Q: What does MS2 give for a Ta_{Zr} center in C15 ZrFe2 (Fd-3m, no. 227) (25% Ta) (remark: doubtful: this method may have relaxed the cell to another structure than the given one)?
A: The density of electronic states g(E) within roughly 0.4 eV on either side of the Fermi level is 0.686 states/eV per atom, the spin polarisation in the vicinity of the Fermi level is 2.21 %, the total spin moment per cell is 11.5 Bohr magnetons and the maximum site-projected spin moment is 1.764 Bohr magnetons.

Q: What does MS2 give for TiNbCN (I-4m2) (remark: doubtful: it includes the strain energy of another functional's geometry)?
A: The E_f is -1.1 eV atom⁻¹.

Task: estimate the r²SCAN result for the monoclinic Mo6C5 (110) surface (C2/m, no. 12) (8.9 Å film).
Answer: work function Φ 4.0 eV

Q: What does GGA-PBEsol give for the rocksalt lead telluride (110) surface (9.1 Å film)?
A: The ionization potential (IP) is 4.7 eV.
When PbTe (Fm-3m) is measured, the ionisation energy is 5 eV (photoemission threshold).